Calculated properties

crystal	symmetry	functional	volume [Å^3/atom]
WRe₂S₂Se₄	Cm, No. 8	rev-vdW-DF2	20